First-principles data

Within r²SCAN, GaAl31N32 [P-43m] is found to have a magnetic moment per atom of 0.00 μB/atom.

PmIrSi2 [Cmcm] was studied in r²SCAN (remark: 4f moments left out), where its magnetic moment per atom equals 0.00 μB/atom.

Within r²SCAN, imiterite (Ag2HgS2) [P21/c] is found to have an ε_elec from r2SCAN of 9.02.

CuBe15O16 [Cm] was studied in r²SCAN (remark: the magnetic order is undecided), where its magnetic moment per atom equals 0.03 μB/atom.

A (310) slab of Ta5Ge3 [I4/mcm] was studied in r2SCAN+rVV10, where its WF equals 4.52 eV.

Within r²SCAN, PbZr4S8 [R-3m] is found to have a D_calc of 4.21 g/cm^3, an E_hull (compound itself excluded from the hull) of 23 meV per atom, a cohesive energy (E_coh) of 5.42 eV/atom and a DOS at the Fermi level of 0.41 per eV per atom.

Within r²SCAN, a neutral vacant Ti site (Va_Ti) in rutile titanium(IV) oxide [P42/mnm] is found to have a M_tot(with vacancy) − M_tot(pristine) of 2 μB.

Within r²SCAN, MoRh18Zn10B8 [P4/mbm] is found to have a magnetic moment per atom of 0.00 μB/atom.

Within r²SCAN, Ca2LaSi4 [Immm] is found to have an enthalpy of formation of -0.65 eV/atom.

SrLa4Si3O13 [P-3] was studied in r²SCAN, where its magnetic moment per atom equals 0.00 μB/atom.

HfZr2N [Cmc21] was studied in r2SCAN+rVV10, where its volume per atom equals 17.8 Å³/atom.

Within r²SCAN, Mn4C [Pm-3m] is found to have a bulk modulus of 103 GPa.

Ho4OsTe [Pnma] was studied in r2SCAN+rVV10, where its energy cost of the most favourable interchange of two atoms of different species equals 1.81 eV.

Ti5TaC5 [C2/m] was studied in r²SCAN, where its bulk modulus equals 240 GPa.

AlSiCN [Pmc21] was studied in r²SCAN, where its D_calc equals 3.23 g/cm^3, its E_hull (compound itself excluded from the hull) equals 200 meV per atom and its cohesive energy (E_coh) equals 5.93 eV/atom.

Ca3Cu4Sn4 [Immm] was studied in r²SCAN, where its volume per atom equals 21.4 Å³/atom.

Within r2SCAN+rVV10, a (121) slab of perovskite InCrO3 is found to have a semilocal electron affinity χ = E_vac − E_C of 4.33 eV and an ionization potential (semilocal DFT) of 5.94 eV.

Within r2SCAN+rVV10, Bi23AuTe24Se24 [Cm] is found to have an enthalpy of formation of -0.26 eV/atom.

Within r²SCAN, Ti7Nb8SnC16 [P-1] is found to have an enthalpy of formation of -0.63 eV/atom.

Mg in an interstitial position (Mg_i) in alpha-YDS was studied in r2SCAN, against HSE06's band edges, where its donor level below the CBM equals 1.08 eV and its ionization energy of the deepest defect level, measured from the nearer band edge equals 1.08 eV.

Within r²SCAN, SbAsSe3 [Pnma] is found to have a volume per atom of 26.9 Å³/atom.

Zn2HfO4 [C2/m] was studied in r²SCAN, where its shear modulus μ equals 49 GPa and its modulus of elasticity equals 127 GPa.

Within r2SCAN+U+rVV10, Fe2WO6 [Pbcn] is found to have a computed bandgap of 2.14 eV.

Within the study of a defect (r2SCAN, against HSE06's band edges), Fe in an interstitial position (Fe_i) in lanthanum dimolybdate (La2Mo2O9) [P1] is found to have a ΔH_f of the defect at E_F = E_VBM + E_g/2 in its most favorable growth limit of -0.54 eV and an interstitial E_f at E_F = E_g/2 (elemental chemical potential) of -0.79 eV.